First-principles data

| compound | symmetry | case | method | remark | result |
|---|---|---|---|---|---|
| clean monoclinic HfO2(001) slab | - | B atom (bonded to 3 Cl, and to O of the surface) of intact adsorbed BCl3, coverage 0.95 per nm² | HSE06 ΔSCF on r2SCAN+rVV10 geometries | its lab check passed, but had no case like this; the surface is metastable, as it has a lower form; at best metastable, as a reacted form is lower; a bond of the surface opens | binding energy E_b of the boron 1s level with respect to the vacuum level of the surface without adsorbates (calibrated to one measured line) 198.66 eV |
| atomic H adsorbed on Si-terminated tetragonal WSi2(112) precovered with 12.1 Si per nm² | - | 1.24 nm² cell | rev-vdW-DF2 | the surface itself rearranges | net charge of the adsorbed species by Bader analysis -0.60 e; work function shift upon adsorption -0.21 eV; highest harmonic vibrational frequency of the adsorbate 2080 1/cm |
| interstitial O near the interface of amorphous HfO2 on amorphous In3GaZn2O8 | - | 5.1 Å into the amorphous HfO2 from interface 1, bonded to 3 Hf + 1 O at charge +2, bonded to 3 Hf at charge -2 | r²SCAN | one site in one model; a metastable level in HSE06; the glass itself may hold the carrier; the defect moves or rebonds away from this site; the same calculation in HSE06 missed its lab check | E_t − E_v (0/-1), a-In3GaZn2O8 0.31 eV |
| rutile GeO2 | P42/mnm | Hg on Ge's site, charge -2, atom: O with 2 Ge at 1.79 to 1.80 Å and 1 Hg at 2.19 Å, 2.2 Å from the defect | PBEsol ΔSCF on r2SCAN geometries | such values missed their lab check | O 1s core-electron binding energy shift (ΔCEBE) relative to the pristine lattice -1.70 eV |
| SiC | P63mc | cleavage on the (0001) plane, wurtzite structure, cut between atomic planes 1.90 Å apart, with Si outermost on one side and C on the other | r²SCAN | may depend on the slab's thickness | unrelaxed cleavage energy at full separation 7.577 J/m^2 |
| sublimation of 2 mol of solid HgI2 to 1 mol of gaseous Hg2I4 | - | layered structure, space group I41/amd, 8 formula units per primitive cell | rev-vdW-DF2 | this method missed its lab check on differences between like compounds | ΔE_ZPE (gas minus crystal) -1.3 kJ/mol |
| isolated Hf adatom at a close-packed step edge of V(110) | - | - | transition-state theory on RPBE with PBEsol's prefactor | the same calculation in r2SCAN+rVV10 missed its lab check on barriers; the program warned about an electronic state | hopping rate per path for step descent at 25 °C 4.7e-12 s⁻¹; hopping rate per path for step descent at 100 °C 2.4e-07 s⁻¹; hopping rate per path for step descent at 250 °C 0.054 s⁻¹; hopping rate per path for step descent at 400 °C 51 s⁻¹ |
| clean TiO2-terminated (001) surface of tetragonal SrTiO3 | - | etch step PF3(g) → F (on 1 Ti) + PF2 (on 1 O and 1 Ti) (PF3 breaking its P-F bond), 1.21 nm² cell | transition-state theory on r2SCAN+rVV10 | not checked against measurements | log10 of the rate per empty site in s⁻¹ for gas-phase reactant at 1 Torr crossing the barrier at 600 °C 4.1 |
| antipolar o-ZrO2 (Pbca) | - | clamped to the polar phase's (101) plane at -1% biaxial strain, in its own lowest orientation | HSE06 on r2SCAN+rVV10 geometries | not checked against measurements | calculated VBM–CBM gap 5.5 eV |
| atomic I adsorbed on Rh(111) precovered with 2.5 Me-amd per nm² | - | 1.57 nm² cell, Me-amd: N,N'-dimethylacetamidinate | RPBE//rev-vdW-DF2 | the same calculation in rev-vdW-DF2 missed its lab check on clean surfaces; the clean surface's cell may differ in width | adsorption energy difference from the bare surface (positive if weaker) 0.19 eV |
| amorphous InGaZnO4 surface model (OH coverage = 6.9 nm⁻²) | - | band of the bend of OH bonded to Ga and In (mixed with the bend of OH bonded to two Zn; the lower in wavenumber of 2 such; one mode per cell) at the reacting site before the step O-H* + HfCl4 → O-HfCl3* + HCl, 1.2 nm² cell | r2SCAN+rVV10 | such values missed their lab check in r2SCAN+rVV10; one small patch, and a learned potential made the glass | wave number (harmonic) 800 1/cm; harmonic wavenumber ν̃ of the deuterated analogue (D instead of H) 589 1/cm |
| bare Ta(110) | - | C atom (in C2H5Zn; bonded to 3 H and C) of reacted ZnEt2 (split into C2H5Zn (on Ta) and C2H5 (on Ta)), coverage 0.81 per nm² | r2SCAN ΔSCF on r2SCAN+rVV10 geometries | its lab check passed, but had no case like this; other products may be lower; a charge-transfer final state, so the main line may lie higher | C 1s core-level binding energy relative to E_F (calibrated against one experimental peak) 284.31 eV |
| OH-covered a-SiO2 with 4.1 OH nm⁻² | - | reaction O-H* + O-VOCl2* → (O)2VOCl* + HCl (later ligand exchange; following O-H* + VOCl3 → O-VOCl2* + HCl; the grafted V is bonded to one O of the surface), 1.45 nm² cell | r2SCAN+rVV10 | one patch of a glass that a learned potential made | q_Bader of the reacting V atom at the TS 2.20 e; q_Bader of the reacting Cl atom at the TS -0.55 e |
| SiF3–OSi(OH)3 + H2O (aqueous Si–O cleavage, SiO2 cluster model) | - | 1 further explicit water, in pure water, associative path | r2SCAN-D4/SMD//B3LYP-D4 | this method missed its lab check | reactant-complex free energy at 25 °C, referenced to the free reactants 2.6 kJ/mol; free energy of the Si–O bond-forming transition state TS1 relative to the isolated reactants at 25 °C 17.7 kJ/mol; G_rel of the 1st intermediate (adduct, T = 25 °C, referenced to separated reactants) 10.1 kJ/mol; ΔG of TS2 vs. separated reactants (H transfer, 25 °C) 22.5 kJ/mol; ΔG of the second intermediate vs. separated reactants (adduct, 25 °C) 17.1 kJ/mol; G(INT3, adduct) − G(separated reactants) at 25 °C 25.5 kJ/mol |
| anatase TiO2 | I41/amd | N on O's site next to Y on Ti's site, charge +1, spin 1/2, about Cs symmetry, nucleus: Ti with 5 O at 1.84 to 2.12 Å and 1 N at 1.98 Å, 1.98 Å from the atom with the most spin | DD-PBE0 on HSE06 geometries | - | isotropic part of the ⁴⁷Ti hyperfine tensor 3.47 MHz; ⁴⁷Ti anisotropic hyperfine coupling b (A∥ = a + 2b) 0.21 MHz; ⁴⁷Ti QCC 33.7 MHz; net unpaired spin inside the atomic Voronoi polyhedron -0.022 electrons |
| adsorbed HI splitting into H* and I* on the Mo/Si-terminated (110) facet of tetragonal MoSi2 | - | - | harmonic transition-state theory on rev-vdW-DF2 | this method missed its lab check on barriers | log10(k_f/s⁻¹) at 200 °C 11.7; log10(k_f/s⁻¹) at 300 °C 11.9; log10(k_f/s⁻¹) at 400 °C 12.0; log10 of the reverse reaction rate per site in s⁻¹ at unit coverages and 300 °C 1.4; log₁₀ of the surface reaction probability per collision from the gas phase at 300 °C 0.0 |
| cubic rocksalt (B1) ZnO with lithium and yttrium substituting 16.7% and 16.7% of the cations, respectively | - | stress-free, one quasi-random Zn32Li8Y8O48 cell | r2SCAN+rVV10 | the same calculation in HSE06 missed its lab check | calculated VBM–CBM gap (counting any defect levels) 2.5 eV |
| H2 adsorbed at 11.5 H nm⁻² precoverage on the Ni-terminated δ-Ni2Si(100) surface (axes b<a<c) | - | 1.05 nm² cell | optB88-vdW//rev-vdW-DF2 | the same calculation in rev-vdW-DF2 missed its lab check on clean surfaces | binding energy to the surface (negative if bound) -0.17 eV; adsorption energy difference from the bare surface (positive if weaker) 0.35 eV |
| gas-phase abstraction Ta((CH3)3CN)(N(CH3)2)3 + OH → Ta(CH3C(CH2)(CH3)N)(N(CH3)2)3 + H2O | - | - | transition-state theory with Eckart tunneling on ωB97M-V//ωB97X-D3(BJ) | not checked against measurements; overstated, as the saddle lies below the reactants; the pair may be trapped as a complex | log10 of the fraction of collisions leading to reaction at 100 °C (high-pressure limit) -3.1; log10 of the fraction of collisions leading to reaction at 200 °C (high-pressure limit) -3.3; log10 of the fraction of collisions leading to reaction at 300 °C (high-pressure limit) -3.4; log10 of the fraction of collisions leading to reaction at 400 °C (high-pressure limit) -3.4 |
| Fe interstitial in a-Al2O3 | - | Fermi level at mid-gap | r2SCAN+rVV10 on r2SCAN geometries | not checked against measurements; a learned potential made the glass | preferred charge state 2 e |
| the gas-phase ligand exchange Pt(CH3)3Cp + BH3 → PtH(CH3)2Cp + BH2CH3 | - | - | transition-state theory with Eckart tunneling on ωB97M-V//ωB97X-D3(BJ) | not checked against measurements | log10(k_∞/cm³ molecule⁻¹ s⁻¹) at 400 °C -19.2 |
| Zn-Ti co-doped wurtzite AlN with 8.33% Zn and 8.33% Ti on the cation sites | - | (0001) film at +3% biaxial strain, one quasi-random Al40Zn4Ti4N48 cell, lowest unconstrained path found for polarization reversal in 48 formula units | HSE06 on r2SCAN+rVV10 geometries | - | calculated VBM–CBM gap (at the transition state) 2.9 eV |
| Ir | Fm-3m | cleavage through a sheet of Zr on Ir sites in the (111) plane, 3.91 Zr per nm² or 1 per 4 primitive cells of the plane, neutral cell, cut between atomic planes 2.22 Å apart | PBEsol on rescaled r2SCAN geometries | not checked against measurements | relaxed work of separation W_sep (both surfaces combined) 5.10 J/m^2 |
| Si | - | Ga on a lattice site complexed with Al on a lattice site, net spin 1 μB at charge -1 and 0 μB at charge -2 | HSE | the pair isn't bound at some charges; such values missed their lab check | Franck–Condon energy E_FC in final charge state -1, from the ground-state geometry of initial charge state -2 0.20 eV; Huang–Rhys factor S for relaxation in charge state -1 from the geometry of charge state -2 8.2; ħω_eff, charge state q = -1, along the -1/-2 configuration coordinate 24 meV; Franck–Condon energy E_FC in final charge state -2, from the ground-state geometry of initial charge state -1 0.22 eV; Huang–Rhys factor S for relaxation in charge state -2 from the geometry of charge state -1 7.7; ħω_eff, charge state q = -2, along the -1/-2 configuration coordinate 28 meV |
| [Ce(SO4)(H2O)7]²⁺(aq) | - | tricapped trigonal prismatic, singlet, ligand bound by 2 sulfuryl O; ligand, in any protonation state: sulfate | ωB97M-V/SMD//B3LYP-D4 with no outer waters | - | E_HOMO -10.841 eV; LUMO energy (may be a diffuse state) -2.971 eV; continuum solvation energy -1174.5 kJ/mol; dipole moment (origin at the center of mass) 32.45 D |
| C vacancy near the SiO2 interface on both polar faces of 4H-SiC (model 3) | - | 5.8 Å into the 4H-SiC from interface 2, the C face, (000-1), of 4H-SiC against SiO2, at a site bonded to 4 Si | r²SCAN | one site in one model; the same calculation in HSE06 missed its lab check | effective correlation energy U_eff at charge state +1 0.24 eV; effective correlation energy U_eff at charge state 0 1.02 eV; effective correlation energy U_eff at charge state -1 0.02 eV |
| reaction Rh(CH2CHCH2)(CO)* → Rh(CH2CHCH2)* + CO* on Si-terminated MnP-type RhSi(011) (axes b < a < c) precovered with 6.3 Cl per nm² | - | 1.58 nm² cell | r2SCAN+rVV10//rev-vdW-DF2 | the same calculation in rev-vdW-DF2 missed its lab check on clean surfaces' barriers; the barrier may be far too high, as the path may not begin at the reactant's lowest pose; it binds differently on the clean surface; the clean surface's value is doubtful | change in transition-state energy from the clean surface, with both energies relative to the gas -0.02 eV |
| W | Im-3m | ordered alloy with Al on 1 of 16 W sites, neutral W15Al cell of symmetry Pm-3m, in tension along [100], other stresses relaxed | r²SCAN | - | stored elastic energy at 15% elongation 270.1 meV per atom; stored elastic energy at 17.5% elongation 330.5 meV per atom |
| reaction H2O* + O* → 2 OH* on Si-terminated NbSi2(10-12) precovered with 13.7 O per nm² | - | 1.53 nm² cell | r2SCAN+rVV10//rev-vdW-DF2 | the same calculation in rev-vdW-DF2 missed its lab check on clean surfaces' barriers; the surface itself rearranges; the layer rearranges into a lower form than its reference; the layer rearranges into a higher form than its reference, and a lower one may exist; the layer has a lower arrangement that the search missed; may include a further rebuilding of the surface; the barrier may be too low, as DFT didn't follow the whole path | reaction barrier referenced to the separately adsorbed reactants 0.06 eV |
| polar o-phase Hf0.5Zr0.5O2 (Pca2_1) doped with Sr on 3.12% of cation sites, with 1.56% of the O sites vacant for charge compensation and a further 1.56% vacant uncompensated | - | stress-free, one quasi-random Zr16Hf15SrO62 cell, uniform polarization reversal through the tetragonal structure | r2SCAN+rVV10 | not checked against measurements | ferroelectric switching barrier 55.9 meV per formula unit; energy offset of the reversed-polarization state from the starting state, without dopant migration 32.0 meV per formula unit; c-axis spontaneous polarization, half the polarization change on switching 47.9 μC/cm2 |
| amorphous Ga-Zn mixed oxide with a molar Ga-to-Zn ratio of 1:1 | - | O atom (bonded to 1 Ga and 2 Zn; 1.56 Å from the defect) at interstitial H (charge -1; as a hydroxyl; nearest metals Zn at 2.4 Å, Zn at 2.5 Å, Ga at 2.6 Å, Zn at 2.7 Å and Ga at 2.9 Å) | LAK on r2SCAN geometries | such values missed their lab check; a learned potential made the glass; metals trap two of the electrons | nuclear quadrupole coupling constant C_Q of ¹⁷O -2.71 MHz |
| cation-codoped polar orthorhombic ZrO2 containing Ge (6.25% of cation sites) and Ti (6.25% of cation sites) | - | stress-free, one quasi-random Zr28Ge2Ti2O64 cell | r2SCAN+rVV10 | not checked against measurements; the polar phase is strongly distorted | cell length a 5.315 Å; cell parameter b 5.026 Å; c lattice parameter 5.065 Å |